r2SCAN+rVV10 on r2SCAN geometries gives brittle cleavage parallel to the (100) crystallographic plane of tungsten silicide WSi$_{2}$ (I4/mmm) (C11b structure, cut between atomic planes 1.61 Å apart, with W and Si outermost on both sides) (remark: not checked against measurements) a relaxed work of separation W$_{sep}$ in the 1×1 surface cell (both surfaces combined) of 6.36 J/m^2, an unrelaxed work of separation (both surfaces combined) of 6.67 J/m^2 and a peak cohesive stress in unrelaxed cleavage, approximated by the stress at r2SCAN's peak-stress opening of 46.1 GPa.